DFT results

* ZnGaAl$_{6}$ in P4/mmm: r2SCAN meta-GGA interband ε2 (3 eV) 7.2, interband ε2 (5 eV) 1.3
* ScCu8Ga3 in P3m1: r2SCAN meta-GGA interband ε2 (3 eV) 9.8, interband ε2 (5 eV) 7.3
* LaCu2GaSn in P4/nmm: r2SCAN meta-GGA interband ε2 (3 eV) 11, interband ε2 (5 eV) 8.4
* ZrTa$_{4}$Ir$_{5}$ in P4/mmm: r2SCAN meta-GGA interband ε2 (0.5 eV) 61, interband ε2 (0.75 eV) 23, interband ε2 (1 eV) 8.9, interband ε2 (1.25 eV) 6.7, interband ε2 (1.5 eV) 7.8, interband ε2 (2 eV) 16